DFT results

Task: estimate the PBEsol at r2SCAN's lattice result for In at the Ga position paired with Mg at the Ga position in wurtzite gallium(III) nitride (space group P63mc) (charge -1, Cs symmetry, local vibrational mode: the 2nd highest of 3, in a phonon gap) (remark: its lab check passed, but had no case like this).
Answer: harmonic wavenumber 357 cm-1

Task: estimate the HSE06 at r2SCAN's lattice result for Mg at the Si position paired with vanadium at the Si position in 4H-carborundum (space group P63mc) (4H polytype, charge -2, C1 symmetry, local vibrational mode: the 3rd highest of 4, mostly of atoms other than the defect's Mg, in a phonon gap) (remark: its lab check passed, but had no case like this).
Answer: harmonic wavenumber 700 cm-1

Q: What does PBEsol at r2SCAN's lattice give for Ag at the Cd position paired with P at the Te position in sphalerite-type cadmium(II) telluride (charge +2, Cs symmetry, local vibrational mode: the highest of 4, mainly a stretch of Ag-P) (remark: the structure may be metastable in r2SCAN)?
A: The harmonic wavenumber (64-site cell, one k-point) is 327 cm-1.

Task: estimate the r2SCAN+rVV10 result for the band of the Si-O stretch of O bonded to Ga and Si (one mode per cell) at the reacting site after the step O-SiH2(NHtBu)* + H2O → O-SiH2(OH)* + tBuNH2 (earlier: SiH2(NHtBu)2 binds at O-H and loses NHtBu as tBuNH2) on amorphous InGaZnO4 with 6.9 OH per nm² (1.2 nm² cell) (remark: such values missed their lab check in r2SCAN+rVV10; one small patch, and a learned potential made the glass; the product may have lower forms).
Answer: harmonic wavenumber 1019 cm-1 and harmonic wavenumber with D in place of H 1009 cm-1

Task: estimate the rev-vdW-DF2 result for the band of the C-C stretch of CH bonded to two C and Pt (mixed with the scissor of CH2 bonded to C and Ir; the lower in wavenumber of 2 such; one mode per cell) at the reacting site after the step Pt(MeCp)Me3 → C9H15Pt* + H* (Pt(MeCp)Me3 dissociates at a C-H bond of the ring's methyl) on (2×2)-O/Ir(111), 0.25 ML in fcc hollow sites (computational cell 1.0 nm² in area) (remark: such values missed their lab check in r2SCAN+rVV10; the product may have lower forms).
Answer: harmonic wavenumber 1383 cm-1

Task: estimate the DFT (PBEsol) result for the band of the bend of OH bonded to Si (mixed with the Si-O stretch of OH bonded to Si; motion of the slab's own bonds; 3 modes per cell) at the reacting site after the step O-H* + HfBr4 → O-HfBr3* + HBr on SiO2(101) (α-cristobalite, 4.9 single silanols/nm²) (computational cell 1.6 nm² in area) (remark: such values missed their lab check in r2SCAN+rVV10; the product may have lower forms; less sure, as it couples to atoms that were held).
Answer: harmonic wavenumber (intensity-weighted mean) 861 cm-1

Q: What does rev-vdW-DF2 give for the band of the symmetric Ru-C stretch of CH3 bonded to three Ru (one mode per cell) at the reacting site after the step OMe* → O* + CH3* (earlier: OMe is adsorbed alone) on bare Ru(0001) surface (computational cell 1.0 nm² in area) (remark: such values missed their lab check in r2SCAN+rVV10; the product may have lower forms)?
A: The harmonic wavenumber is 385 cm-1.

Q: What does r2SCAN+rVV10 give for the band of the C-C stretch of C bonded to three C and Ru (mixed with the antisymmetric deformation of CH3 bonded to C; one mode per cell) at the reacting site after the step Ru(dmbd)(CO)3 → Ru(dmbd)(CO)2* + CO* (dmbd = 2,3-dimethylbutadiene) on bare Mo(110) surface (computational cell 1.1 nm² in area) (remark: such values missed their lab check in r2SCAN+rVV10; the product may have lower forms)?
A: The harmonic wavenumber is 1420 cm-1.

Task: estimate the PBEsol at r2SCAN's lattice result for N at the P position paired with the Ga vacancy in zinc-blende gallium(III) phosphide (charge -1, C3v symmetry, local vibrational mode: the 2nd highest of 2, in a phonon gap) (remark: its lab check passed, but had no case like this; the cell may be too small).
Answer: harmonic wavenumber (64-site cell, one k-point) 290 cm-1

Task: estimate the rev-vdW-DF2 result for the band of the N-H stretch of weakly hydrogen-bonded NH bonded to two Si (one mode per cell) at the reacting site after the step O-H* + HfCl4 → O-HfCl3* + HCl on OH/NH-terminated β-Si3N4(0001) (6.0 OH nm⁻², 6.0 NH nm⁻²) (computational cell 1.5 nm² in area) (remark: such values missed their lab check in r2SCAN+rVV10; the product may have lower forms).
Answer: harmonic wavenumber 3378 cm-1

Task: estimate the HSE06 at r2SCAN's lattice result for Mg at the Ti position paired with the H interstitial in tetragonal strontium titanium oxide (charge -1, Cs symmetry, local vibrational mode: the 2nd highest of 3, a bend or wag of H across its bond to O) (remark: the perfect host has unstable modes in r2SCAN).
Answer: harmonic wavenumber 995 cm-1

Task: estimate the HSE06 hybrid DFT result for Ta at the Mo position paired with the H interstitial in 2H-molybdenum(IV) sulfide (2H polytype, at the measured lattice, charge 0, C2v symmetry, local vibrational mode: the highest of 4).
Answer: harmonic wavenumber 1572 cm-1

Task: estimate the HSE06 at r2SCAN's lattice result for C at the O position paired with Ge at the Ga position in monoclinic gallia (charge 0, at a 3-fold site of O and a 4-fold site of Ga, C1 symmetry, local vibrational mode: the highest of 2, mainly a stretch of Ge-C) (remark: its lab check passed, but had no case like this).
Answer: harmonic wavenumber 912 cm-1

Q: What does HSE06 at r2SCAN's lattice give for Zr at the Hf position paired with the H interstitial in orthorhombic hafnium dioxide (space group Pca21) (charge -1, C1 symmetry, local vibrational mode: the highest of 3)?
A: The harmonic wavenumber is 1565 cm-1.

Task: estimate the r2SCAN+rVV10 result for the band of the antisymmetric N-C stretch of CH3 bonded to N (mixed with the rock of CH3 bonded to N; the 2nd highest in wavenumber of 3 such; one mode per cell) at the reacting site after the step HfCp(NMe2)3 → Hf(C5H5)(NMe2)2* + NMe2* on bare buckled-dimer Si(100)-p(2×2) surface (computational cell 1.2 nm² in area) (remark: the product may have lower forms).
Answer: harmonic wavenumber 1143 cm-1

Q: What does HSE06 at r2SCAN's lattice give for Mg at the In position paired with P on the In site in zinc-blende indium(III) phosphide (space group F-43m) (charge -1, C1 symmetry, local vibrational mode: the highest of 14 found about its light atoms) (remark: further local modes may be missing)?
A: The harmonic wavenumber (64-site cell, one k-point) is 430 cm-1.